Calculated properties

K<sub>2</sub>Na<sub>2</sub>SiCN<sub>4</sub> (space group Cm) was studied in r2SCAN, where its mean bond length at the K site for 5-fold coordination equals 2.780 Å and its mean bond length at the Na site for 5-fold coordination equals 2.779 Å.